Simulation summary

MnFe₅Ni₂ (P4/mmm, No. 123) was studied in PBEsol+DMFT, where its largest long-lived d-shell local moment in the paramagnetic state equals 2.759 μ_B and its largest instantaneous d-electron local moment equals 3.188 μ_B.
Mg₂Y₂MnS₆ (C2/m, No. 12) was studied in PBEsol+DMFT, where its largest long-lived d-shell local moment in the paramagnetic state equals 4.778 μ_B and its largest instantaneous d-electron local moment equals 4.801 μ_B.
Within PBEsol+DMFT, Ru5Cu2Ni (R-3m) is found to have a largest long-lived d-shell local moment in the paramagnetic state of 0.558 μ_B, a largest instantaneous d-electron local moment of 1.689 μ_B and a quasiparticle mass renormalization of 1.442.
Within PBEsol+DMFT, Hf₂MnCo₃ (R3̄m, No. 166) ((0001) plane strained biaxially by -1.5%, remaining dimensions unchanged) is found to have a largest long-lived d-shell local moment in the paramagnetic state of 1.474 μ_B, a largest instantaneous d-electron local moment of 2.400 μ_B and a quasiparticle mass renormalization of 2.103.
YTi₂Co₃ (P4/mmm, No. 123) was studied in PBEsol+DMFT, where its largest long-lived d-shell local moment in the paramagnetic state equals 0.239 μ_B, its largest instantaneous d-electron local moment equals 1.613 μ_B and its quasiparticle mass renormalization equals 1.330.
Within PBEsol+DMFT, Ni₃Pd₃InSn (Pm, No. 6) ((010) plane strained biaxially by +2%) is found to have a largest long-lived d-shell local moment in the paramagnetic state of 0.273 μ_B, a largest instantaneous d-electron local moment of 1.010 μ_B and a quasiparticle mass renormalization of 1.826.
MnFe₄Pt₂Ni (P2/m, No. 10) (Pmmm-ordered) was studied in PBEsol+DMFT, where its largest long-lived d-shell local moment in the paramagnetic state equals 3.517 μ_B and its largest instantaneous d-electron local moment equals 3.694 μ_B.
Zr₂Ni₄GaSb (P3̄m1, No. 164) (under uniaxial strain of -2% in the [11̄00] direction) was studied in PBEsol+DMFT, where its largest long-lived d-shell local moment in the paramagnetic state equals 0.059 μ_B, its largest instantaneous d-electron local moment equals 1.029 μ_B and its quasiparticle mass renormalization equals 1.182.
Within PBEsol+DMFT, CoPd (R3̄m, No. 166) is found to have a largest long-lived d-shell local moment in the paramagnetic state of 1.855 μ_B and a largest instantaneous d-electron local moment of 1.954 μ_B.
Within PBEsol+DMFT, CrCdO₆I (P3̄1m, No. 162) is found to have a largest long-lived d-shell local moment in the paramagnetic state of 1.949 μ_B, a largest instantaneous d-electron local moment of 2.480 μ_B and a quasiparticle mass renormalization of 2.825.
LiCo₂SbSe₄ (I4̄2m, No. 121) ((001) plane strained biaxially by -1.5%, remaining dimensions unchanged) was studied in PBEsol+DMFT, where its largest long-lived d-shell local moment in the paramagnetic state equals 1.140 μ_B, its largest instantaneous d-electron local moment equals 1.734 μ_B and its quasiparticle mass renormalization equals 2.735.
Within PBEsol+DMFT, Ni₃Al (I4/mmm, No. 139) is found to have a largest long-lived d-shell local moment in the paramagnetic state of 0.204 μ_B, a largest instantaneous d-electron local moment of 1.012 μ_B and a quasiparticle mass renormalization of 1.645.
ordered MnP₀.₂₅As₀.₇₅ (Pm, No. 6) was studied in PBEsol+DMFT, where its largest long-lived d-shell local moment in the paramagnetic state equals 1.462 μ_B, its largest instantaneous d-electron local moment equals 2.331 μ_B and its quasiparticle mass renormalization equals 2.984.
Within PBEsol+DMFT, Ni₇Mg (Fm3̄m, No. 225) ((001) plane strained biaxially by +1%) is found to have a largest long-lived d-shell local moment in the paramagnetic state of 0.269 μ_B, a largest instantaneous d-electron local moment of 1.029 μ_B and a quasiparticle mass renormalization of 2.158.
Within PBEsol+DMFT, WMo₂O₈ (P3̄m1, No. 164) ((001) plane strained biaxially by +3%) is found to have a largest long-lived d-shell local moment in the paramagnetic state of 0.127 μ_B, a largest instantaneous d-electron local moment of 1.594 μ_B and a quasiparticle mass renormalization of 1.076.
WNi₄Al₃ (I4/mmm, No. 139) (under uniaxial strain of -1% in the [001] direction) was studied in PBEsol+DMFT, where its largest long-lived d-shell local moment in the paramagnetic state equals 0.042 μ_B, its largest instantaneous d-electron local moment equals 0.988 μ_B and its quasiparticle mass renormalization equals 1.167.
Within PBEsol+DMFT, Ti2Mn2Ni2GaAl (P-4m2) is found to have a largest long-lived d-shell local moment in the paramagnetic state of 0.465 μ_B, a largest instantaneous d-electron local moment of 1.849 μ_B and a quasiparticle mass renormalization of 1.379.
CrIr₂Ge (Fm3̄m, No. 225) was studied in PBEsol+DMFT, where its largest long-lived d-shell local moment in the paramagnetic state equals 3.514 μ_B and its largest instantaneous d-electron local moment equals 3.724 μ_B.
Within PBEsol+DMFT, Ba₂Nb₅O₉ (P4/mmm, No. 123) ((100) plane strained biaxially by +0.75%) is found to have a largest long-lived d-shell local moment in the paramagnetic state of 0.147 μ_B, a largest instantaneous d-electron local moment of 1.554 μ_B and a quasiparticle mass renormalization of 1.162.
Ta₂RhTe₆ (C2/m, No. 12) was studied in PBEsol+DMFT, where its largest long-lived d-shell local moment in the paramagnetic state equals 0.027 μ_B, its largest instantaneous d-electron local moment equals 1.142 μ_B and its quasiparticle mass renormalization equals 1.011.
FeNi3 (I4/mmm) was studied in PBEsol+DMFT, where its largest long-lived d-shell local moment in the paramagnetic state equals 2.511 μ_B and its largest instantaneous d-electron local moment equals 2.737 μ_B.
MoAl₈ (I4/mmm, No. 139) was studied in PBEsol+DMFT, where its largest long-lived d-shell local moment in the paramagnetic state equals 0.131 μ_B, its largest instantaneous d-electron local moment equals 1.724 μ_B and its quasiparticle mass renormalization equals 1.039.
Within PBEsol+DMFT, Fe5CoRh2 (I4/mmm) is found to have a largest long-lived d-shell local moment in the paramagnetic state of 2.485 μ_B and a largest instantaneous d-electron local moment of 2.733 μ_B.
hexagonal MoTe₂ (+4.5% shear, axes [112̄0] and [0001]) was studied in PBEsol+DMFT, where its largest long-lived d-shell local moment in the paramagnetic state equals 0.081 μ_B and its largest instantaneous d-electron local moment equals 1.785 μ_B.